Computed values

| formula | system | theory | remark | ⁶⁷Zn NMR quadrupolar coupling parameter C_Q [MHz] | η (EFG) |
|---|---|---|---|---|---|
| a-InGaZnO$_{4}$ at a low density of 5.24 g/cm³ | Zn atom (bonded to 4 O; 3.07 Å from the defect) at an O vacancy (charge +2; the missing O was bonded to 1 In, 1 Ga and 1 Zn; nearest metals In at 1.8 Å, Zn at 2.1 Å, Ga at 2.5 Å, Zn at 2.8 Å and Zn at 3.1 Å) | r2SCAN meta-GGA | such values missed their lab check; a learned potential made the glass; includes a lasting rearrangement of the glass; the sign means little, as η is near 1 | 25.4 | 0.93 |